First-principles data

Ti7Pt6Cu3N3 (Pm-3m), (210) surface / r2SCAN / surface energy per unit area 2.18 J/m^2
KHf2S4 (P21/m) / PBEsol / formation enthalpy -1.65 eV atom⁻¹
ordered CdIn$_{0.5}$Ga$_{0.5}$GeN$_{3}$ (P1) / r2SCAN / G-modulus 76 GPa / elastic modulus 198 GPa
La$_{4}$O$_{4}$SeS$_{2}$ (Amm2) / HSE06 / calculated VBM–CBM gap 3.17 eV
Ba$_{2}$P(01-18) surface (R-3m) / r2SCAN (remark: perhaps lowered by a distortion) / surface energy per unit area 0.38 J/m^2
Ba3ZnO (I4/mcm), (100) surface / r2SCAN (remark: on (100)) / activation barrier E$_{a}$ for dissociative adsorption of NH$_{3}$(g) calculated with the r2SCAN functional 0.00 eV
Ba$_{6}$CaNi$_{2}$W$_{3}$O$_{18}$ (P-3m1) / r2SCAN / incompressibility 135 GPa
Lu2Zr5O13 (I-4m2) / r2SCAN+rVV10 / incompressibility 187 GPa
Sr6MgFe2WO14 (C2), neutral O vacancy / r2SCAN+U / vacancy-induced change in total magnetic moment 2 Bohr magnetons
Mn$_{3}$Al (Fm-3m) / r2SCAN / calculated VBM–CBM gap 0.00 eV
Li$_{3}$VO$_{4}$ (trilithium vanadate) (I-42m), (101)-oriented surface / r2SCAN+rVV10 / surface energy per unit area 0.94 J/m^2
Hf$_{4}$PdGe$_{4}$ (Pnma) / r2SCAN / G-modulus 61 GPa / elastic modulus 160 GPa
GaCrMo$_{2}$O$_{8}$ (Cmm2) / r2SCAN+U / theoretical density 5.76 g cm⁻³ / E$_{hull}$ (compound itself excluded from the hull) 11 meV per atom
Ta3NbNi12 (P4/mmm) / r2SCAN / volume per atom 12.0 Å³ per atom
NiCu$_{5}$Al$_{4}$ (R-3m) / r2SCAN / formation enthalpy -0.31 eV atom⁻¹
CuZrO$_{3}$ (copper zirconate) (P2$_{1}$/c) / r2SCAN+U+rVV10 / theoretical density 6.15 g cm⁻³ / E$_{hull}$ (compound itself excluded from the hull) 113 meV per atom
Li$_{2}$H$_{4}$TeO$_{6}$(111) surface (C2/c) / r2SCAN+rVV10 / surface energy per unit area 0.63 J/m^2
HgBe$_{4}$Te$_{5}$ (I-4) / G₀W₀@r2SCAN (with r2SCAN's spin-orbit coupling added) / lowest direct bandgap relative to the fundamental bandgap (one-shot GW with spin-orbit interaction) 0.61 eV
HfZrO4 (P21/c) / r2SCAN / theoretical density 7.91 g cm⁻³ / E$_{hull}$ (compound itself excluded from the hull) 10 meV per atom / energy of cohesion 7.66 eV atom⁻¹
Cu3Ga2W2O12 (Pn-3) / r2SCAN+U / net magnetic moment μ 0.00 μB per atom
La$_{4}$Si$_{2}$O$_{8}$NF(010) surface (P2$_{1}$) / r2SCAN (remark: perhaps lowered by a distortion) / surface energy per unit area 1.00 J/m^2
RbAgIn$_{2}$O$_{4}$ (P-6m2) / HSE06 / calculated smallest valence-to-conduction band separation at the same k-point 3.13 eV / calculated band gap in the presence of spin-orbit coupling 2.17 eV
ScZn2 (P6/mmm), (10-11) surface, slab: large / BEEF-vdW, on RPBE's structures / Cl adsorption energy (BEEF-vdW) -2.17 eV / BEEF-vdW-computed energy of adsorption for OH -1.46 eV / chlorine adsorption energy minus OH adsorption energy calculated with the BEEF-vdW functional -0.71 eV
BaMg3Ga2Ge2O10Cl2 (C2) / HSE06 / calculated smallest valence-to-conduction band separation at the same k-point 5.63 eV / theoretical density 4.36 g cm⁻³ / E$_{hull}$ (compound itself excluded from the hull) 31 meV per atom
CsScO$_{2}$ (P4/nmm) / r2SCAN+rVV10 / volume per atom 18.9 Å³ per atom
Ti$_{2}$PSe$_{2}$ (P6$_{3}$/mmc) / r2SCAN / formation enthalpy -1.29 eV atom⁻¹
Ta2Nb2BiSe (Pmma) / r2SCAN / net magnetic moment μ 0.00 μB per atom
NaIrSi$_{2}$ (Cmcm) / r2SCAN / net magnetic moment μ 0.00 μB per atom
MnTi$_{2}$O$_{5}$ (Pbam) / HSE06 / calculated smallest valence-to-conduction band separation at the same k-point 3.08 eV
LaCu$_{2}$NiFe$_{4}$O$_{12}$ (Immm) / r2SCAN+U / theoretical density 6.00 g cm⁻³ / E$_{hull}$ (compound itself excluded from the hull) 33 meV per atom
V$_{2}$WO$_{8}$ (P-3m1) / r2SCAN+U / formation enthalpy -2.22 eV atom⁻¹
two-layer pseudowollastonite (monocalcium silicate) (C2/c), (11-1)-oriented surface / r2SCAN / surface energy per unit area 0.93 J/m^2